Task: estimate the ωB97M-V/SMD//B3LYP-D4 with no outer waters result for the aqueous conversion of [Mn(H2PO4)(H2O)5]⁺ (octahedral, sextet, ligand bound by 1 phosphoryl O, protonated at phosphoryl O ×2) to [Mn(H2PO4)(H2O)4]⁺ (trigonal bipyramidal, sextet, ligand bound by 1 phosphoryl O, protonated at phosphoryl O ×2) (balanced by liquid water; ligand, in any protonation state: phosphate) (remark: not checked against measurements).
Answer: standard Gibbs free energy change at 25 °C 18.7 kJ mol⁻¹

Q: What does PBE0-D3(BJ)/SMD//B3LYP-D4 with no outer waters give for the aqueous conversion of [Fe(NH2OH)(H2O)5]³⁺ (octahedral, sextet, ligand bound by 1 O on N, protonated at amine N) to [Fe(NH2OH)(H2O)6]³⁺ (capped octahedral, sextet, ligand bound by 1 O on N, protonated at amine N) (balanced by liquid water; ligand, in any protonation state: hydroxylamine) (remark: not checked against measurements)?
A: The standard Gibbs free energy change at 25 °C is 47.9 kJ mol⁻¹.

Q: What does PBE0-D3(BJ)/SMD//B3LYP-D4 with no outer waters give for the aqueous conversion of [Al(C2H3O2)(OH)(H2O)4]⁺ (octahedral, singlet, ligand bound by 1 carboxyl O) to [Al(C2H3O2)(OH)(H2O)3]⁺ (octahedral, singlet, ligand bound by 2 carboxyl O) (balanced by liquid water; ligand, in any protonation state: acetate) (remark: not checked against measurements)?
A: The standard Gibbs free energy change at 25 °C is 4.9 kJ mol⁻¹.

Task: estimate the PBE0-D3(BJ)/SMD//B3LYP-D4 with no outer waters result for the aqueous conversion of [Fe(C3H4N2)(H2O)5]²⁺ (octahedral, quintet, ligand bound by 1 ring N, protonated at ring N) to [Fe(C3H4N2)(H2O)6]²⁺ (pentagonal bipyramidal, quintet, ligand bound by 1 ring N, protonated at ring N) (balanced by liquid water; ligand, in any protonation state: imidazole) (remark: not checked against measurements).
Answer: standard Gibbs free energy change at 25 °C 34.8 kJ mol⁻¹

Q: What does ωB97M-V/SMD//B3LYP-D4 with 12 explicit outer waters and a learned potential's vibrations give for the aqueous conversion of [Zn(HO2)(OH)(H2O)3] (trigonal bipyramidal, singlet, ligand bound by 1 O, protonated at O) to [Zn(HO2)(OH)(H2O)4] (octahedral, singlet, ligand bound by 1 O, protonated at O) (balanced by liquid water; ligand, in any protonation state: peroxide) (remark: not checked against measurements; unsure by about 10 kJ/mol)?
A: The standard Gibbs free energy change at 25 °C is 8.0 kJ mol⁻¹.

Q: What does ωB97M-V/SMD//B3LYP-D4 with 12 explicit outer waters and a learned potential's vibrations give for the aqueous conversion of [Sr(C5H7O2)(H2O)6]⁺ (dodecahedral, singlet, ligand bound by 2 carbonyl O) to [Sr(C5H7O2)(H2O)7]⁺ (capped square antiprismatic, singlet, ligand bound by 2 carbonyl O) (balanced by liquid water; ligand, in any protonation state: acetylacetonate) (remark: not checked against measurements; unsure by about 10 kJ/mol)?
A: The standard Gibbs free energy change at 25 °C is 1.0 kJ mol⁻¹.

Q: What does LC-ωPBE-D3(BJ)/SMD//B3LYP-D4 with no outer waters give for the aqueous conversion of [Ce(HO2)(H2O)7]³⁺ (distorted capped square antiprismatic, singlet, ligand bound by 1 O and 1 OH, protonated at coordinated O) to [Ce(HO2)(H2O)8]³⁺ (bicapped square antiprismatic, singlet, ligand bound by 1 O and 1 OH, protonated at coordinated O) (balanced by liquid water; ligand, in any protonation state: peroxide) (remark: not checked against measurements)?
A: The standard Gibbs free energy change at 25 °C is 25.6 kJ mol⁻¹.

Task: estimate the ωB97M-V/SMD//B3LYP-D4 with 12 explicit outer waters and a learned potential's vibrations result for the aqueous conversion of [Sn(C3H4N2)(OH)(H2O)]⁺ (trigonal pyramidal, singlet, ligand bound by 1 ring N, protonated at ring N) to [Sn(C3H4N2)(OH)(H2O)2]⁺ (seesaw, singlet, ligand bound by 1 ring N, protonated at ring N) (balanced by liquid water; ligand, in any protonation state: imidazole) (remark: not checked against measurements; unsure by about 10 kJ/mol).
Answer: standard Gibbs free energy change at 25 °C 16.0 kJ mol⁻¹

Task: estimate the ωB97M-V/SMD//B3LYP-D4 with no outer waters result for the aqueous conversion of [WO2(C2O4)(OH)(H2O)]⁻ (distorted octahedral, singlet, ligand bound by 2 carboxyl O) to [WO2(C2O4)(OH)]⁻ (trigonal bipyramidal, singlet, ligand bound by 2 carboxyl O) (balanced by liquid water; ligand, in any protonation state: oxalate) (remark: not checked against measurements).
Answer: standard Gibbs free energy change at 25 °C 8.9 kJ mol⁻¹

Task: estimate the ωB97M-V/SMD//B3LYP-D4 with no outer waters result for the aqueous conversion of [RuF4(OH)(H2O)]⁻ (octahedral, triplet) to [RuF4(OH)(H2O)]⁻ (octahedral, singlet) (remark: not checked against measurements).
Answer: standard Gibbs free energy change at 25 °C 70.7 kJ mol⁻¹

Q: What does ωB97M-V/SMD//B3LYP-D4 with 12 explicit outer waters and a learned potential's vibrations give for the aqueous conversion of [In(C5H5N)(H2O)5]³⁺ (octahedral, singlet, ligand bound by 1 ring N) to [In(C5H5N)(H2O)6]³⁺ (pentagonal bipyramidal, singlet, ligand bound by 1 ring N) (balanced by liquid water; ligand, in any protonation state: pyridine) (remark: not checked against measurements; unsure by about 10 kJ/mol)?
A: The standard Gibbs free energy change at 25 °C is 43.0 kJ mol⁻¹.

Q: What does LC-ωPBE-D3(BJ)/SMD//B3LYP-D4 with no outer waters give for the aqueous conversion of [TiO(H3PO4)(H2O)4]²⁺ (distorted octahedral, singlet, ligand bound by 1 phosphoryl O, protonated at phosphoryl O ×3) to [TiO(H3PO4)(H2O)5]²⁺ (pentagonal bipyramidal, singlet, ligand bound by 1 phosphoryl O, protonated at phosphoryl O ×3) (balanced by liquid water; ligand, in any protonation state: phosphate) (remark: not checked against measurements)?
A: The standard Gibbs free energy change at 25 °C is 33.9 kJ mol⁻¹.

Q: What does ωB97M-V/SMD//B3LYP-D4 with 12 explicit outer waters and a learned potential's vibrations give for the aqueous conversion of [MoO2Cl2(OH)]²⁻ (trigonal bipyramidal, doublet) to [MoOCl2(OH)3]²⁻ (octahedral, doublet) (balanced by liquid water) (remark: not checked against measurements; unsure by about 10 kJ/mol)?
A: The standard Gibbs free energy change at 25 °C is 1.0 kJ mol⁻¹.

Task: estimate the r2SCAN-D4/SMD//B3LYP-D4 with no outer waters result for the aqueous conversion of [MoO2(HPO4)(OH)(H2O)2]⁻ (distorted octahedral, singlet, ligand bound by 1 phosphoryl O, protonated at phosphoryl O) to [MoO2(HPO4)(OH)]⁻ (trigonal bipyramidal, singlet, ligand bound by 2 phosphoryl O, protonated at phosphoryl O) (balanced by liquid water; ligand, in any protonation state: phosphate) (remark: not checked against measurements).
Answer: standard Gibbs free energy change at 25 °C -7.4 kJ mol⁻¹

Task: estimate the ωB97M-V/SMD//B3LYP-D4 with no outer waters result for the aqueous conversion of [Pb(C2H3N3)(H2O)5]²⁺ (distorted pentagonal pyramidal, singlet, ligand bound by 1 ring N, protonated at ring N) to [Pb(C2H3N3)(H2O)3]²⁺ (seesaw, singlet, ligand bound by 1 ring N, protonated at ring N) (balanced by liquid water; ligand, in any protonation state: 1,2,4-triazole) (remark: not checked against measurements).
Answer: standard Gibbs free energy change at 25 °C -6.7 kJ mol⁻¹

Task: estimate the PBE0-D3(BJ)/SMD//B3LYP-D4 with no outer waters result for the aqueous conversion of [Cu(C2H3O2)(OH)(H2O)3] (square pyramidal, doublet, ligand bound by 1 carboxyl O) to [Cu(C2H3O2)(OH)(H2O)2] (square pyramidal, doublet, ligand bound by 2 carboxyl O) (balanced by liquid water; ligand, in any protonation state: acetate) (remark: not checked against measurements).
Answer: standard Gibbs free energy change at 25 °C 2.6 kJ mol⁻¹

Task: estimate the PBE0-D3(BJ)/SMD//B3LYP-D4 with no outer waters result for the aqueous conversion of [Cu(C2H4NO2)(OH)(H2O)2] (square pyramidal, doublet, ligand bound by 1 amine N and 1 carboxyl O) to [Cu(C2H4NO2)(OH)(H2O)] (square planar, doublet, ligand bound by 1 amine N and 1 carboxyl O) (balanced by liquid water; ligand, in any protonation state: glycinate) (remark: not checked against measurements).
Answer: standard Gibbs free energy change at 25 °C -3.6 kJ mol⁻¹

Task: estimate the ωB97M-V/SMD//B3LYP-D4 with no outer waters result for the aqueous conversion of [In(C3H2O4)(OH)(H2O)3] (octahedral, singlet, ligand bound by 2 carboxyl O) to [In(C3H2O4)(OH)(H2O)4] (octahedral, singlet, ligand bound by 1 carboxyl O) (balanced by liquid water; ligand, in any protonation state: malonate) (remark: not checked against measurements).
Answer: standard Gibbs free energy change at 25 °C 29.8 kJ mol⁻¹

Q: What does r2SCAN-D4/SMD//B3LYP-D4 with no outer waters give for the aqueous conversion of [Zn(C4H5NO4)(H2O)3] (octahedral, singlet, ligand bound by 1 amine N and 2 carboxyl O) to [Zn(C4H5NO4)(H2O)4] (octahedral, singlet, ligand bound by 1 amine N and 1 carboxyl O) (balanced by liquid water; ligand, in any protonation state: L-aspartate) (remark: not checked against measurements)?
A: The standard Gibbs free energy change at 25 °C is 14.5 kJ mol⁻¹.

Q: What does ωB97M-V/SMD//B3LYP-D4 with no outer waters give for the aqueous conversion of [Zn(C6H4O2)(H2O)4] (octahedral, singlet, ligand bound by 2 phenolic O) to [Zn(C6H5O2)(OH)(H2O)2] (trigonal bipyramidal, singlet, ligand bound by 1 phenolic O and 1 phenolic OH, protonated at coordinated phenolic O) (balanced by liquid water; ligand, in any protonation state: catecholate) (remark: not checked against measurements)?
A: The standard Gibbs free energy change at 25 °C is 4.1 kJ mol⁻¹.

Task: estimate the ωB97M-V/SMD//B3LYP-D4 with no outer waters result for the aqueous conversion of [Ga(C3H4N2)(OH)(H2O)4]²⁺ (octahedral, singlet, ligand bound by 1 ring N, protonated at ring N) to [Ga(C3H4N2)(OH)(H2O)3]²⁺ (trigonal bipyramidal, singlet, ligand bound by 1 ring N, protonated at ring N) (balanced by liquid water; ligand, in any protonation state: imidazole) (remark: not checked against measurements).
Answer: standard Gibbs free energy change at 25 °C 12.1 kJ mol⁻¹

Q: What does PBE0-D3(BJ)/SMD//B3LYP-D4 with no outer waters give for the aqueous conversion of [Ce(SO4)2(OH)(H2O)3]⁻ (distorted dodecahedral, singlet, ligand bound by 4 sulfuryl O) to [Ce(SO4)2(OH)(H2O)3]⁻ (pentagonal bipyramidal, singlet, ligand bound by 3 sulfuryl O) (ligand, in any protonation state: sulfate) (remark: not checked against measurements)?
A: The standard Gibbs free energy change at 25 °C is 4.4 kJ mol⁻¹.

Task: estimate the LC-ωPBE-D3(BJ)/SMD//B3LYP-D4 with no outer waters result for the aqueous conversion of [La(SO4)(H2O)7]⁺ (capped square antiprismatic, singlet, ligand bound by 2 sulfuryl O) to [La(SO4)(H2O)7]⁺ (square antiprismatic, singlet, ligand bound by 1 sulfuryl O) (ligand, in any protonation state: sulfate) (remark: not checked against measurements).
Answer: standard Gibbs free energy change at 25 °C 6.3 kJ mol⁻¹

Q: What does r2SCAN-D4/SMD//B3LYP-D4 with no outer waters give for the aqueous conversion of [Mn(C2H8N2)(H2O)4]²⁺ (octahedral, sextet, ligand bound by 2 amine N) to [Mn(C2H8N2)(H2O)3]²⁺ (trigonal bipyramidal, sextet, ligand bound by 2 amine N) (balanced by liquid water; ligand, in any protonation state: ethylenediamine) (remark: not checked against measurements)?
A: The standard Gibbs free energy change at 25 °C is 15.2 kJ mol⁻¹.

Task: estimate the r2SCAN-D4/SMD//B3LYP-D4 with no outer waters result for the aqueous conversion of [Ru(C4H13N3)(H2O)3]³⁺ (octahedral, doublet, ligand bound by 3 amine N) to [Ru(C4H14N3)(OH)(H2O)3]³⁺ (octahedral, doublet, ligand bound by 2 amine N, protonated at amine N) (balanced by liquid water; ligand, in any protonation state: diethylenetriamine) (remark: not checked against measurements).
Answer: standard Gibbs free energy change at 25 °C 4.1 kJ mol⁻¹

Task: estimate the PBE0-D3(BJ)/SMD//B3LYP-D4 with no outer waters result for the aqueous conversion of [Ga(CH3N5)2(OH)2(H2O)2]⁺ (octahedral, singlet, ligand bound by 2 ring N, protonated at ring N ×2) to [Ga(CH3N5)2(OH)2(H2O)]⁺ (trigonal bipyramidal, singlet, ligand bound by 2 ring N, protonated at ring N ×2) (balanced by liquid water; ligand, in any protonation state: 5-aminotetrazolate) (remark: not checked against measurements).
Answer: standard Gibbs free energy change at 25 °C -6.7 kJ mol⁻¹

Q: What does ωB97M-V/SMD//B3LYP-D4 with no outer waters give for the aqueous conversion of [Cu(HS)(H2O)4]⁺ (square pyramidal, doublet) to [Cu(HS)(H2O)3]⁺ (square planar, doublet) (balanced by liquid water; ligand, in any protonation state: sulfide) (remark: not checked against measurements)?
A: The standard Gibbs free energy change at 25 °C is 8.1 kJ mol⁻¹.

Task: estimate the r2SCAN-D4/SMD//B3LYP-D4 with no outer waters result for the aqueous conversion of [Cu(CH4N2O)(H2O)2]⁺ (distorted T-shaped, singlet, ligand bound by 1 carbonyl O) to [Cu(CH4N2O)(H2O)]⁺ (linear, singlet, ligand bound by 1 carbonyl O) (balanced by liquid water; ligand, in any protonation state: urea) (remark: not checked against measurements).
Answer: standard Gibbs free energy change at 25 °C -1.8 kJ mol⁻¹

Q: What does PBE0-D3(BJ)/SMD//B3LYP-D4 with no outer waters give for the aqueous conversion of [Hg(H2O)6]²⁺ (octahedral, singlet) to [Hg(H2O)7]²⁺ (capped octahedral, singlet) (water gained or lost referenced to the liquid) (remark: not checked against measurements)?
A: The standard Gibbs free energy change at 25 °C is 9.0 kJ mol⁻¹.

Task: estimate the r2SCAN-D4/SMD//B3LYP-D4 with no outer waters result for the aqueous conversion of [Zn(C2H3O3)(H2O)4]⁺ (octahedral, singlet, ligand bound by 1 alcohol OH and 1 carboxyl O, protonated at coordinated alcohol O) to [Zn(C2H3O3)(H2O)3]⁺ (trigonal bipyramidal, singlet, ligand bound by 1 alcohol OH and 1 carboxyl O, protonated at coordinated alcohol O) (balanced by liquid water; ligand, in any protonation state: glycolate) (remark: not checked against measurements).
Answer: standard Gibbs free energy change at 25 °C 8.8 kJ mol⁻¹

Task: estimate the ωB97M-V/SMD//B3LYP-D4 with no outer waters result for the aqueous conversion of [YF2(H2O)6]⁺ (dodecahedral, singlet) to [YF2(H2O)7]⁺ (capped square antiprismatic, singlet) (water gained or lost referenced to the liquid) (remark: not checked against measurements).
Answer: standard Gibbs free energy change at 25 °C 19.4 kJ mol⁻¹

Task: estimate the ωB97M-V/SMD//B3LYP-D4 with no outer waters result for the aqueous conversion of [Zr(H3SiO4)2(OH)2(H2O)3] (pentagonal bipyramidal, singlet, ligand bound by 2 O, protonated at O ×6) to [Zr(H3SiO4)2(OH)2(H2O)2] (octahedral, singlet, ligand bound by 2 O, protonated at O ×6) (balanced by liquid water; ligand, in any protonation state: silicate) (remark: not checked against measurements).
Answer: standard Gibbs free energy change at 25 °C -19.5 kJ mol⁻¹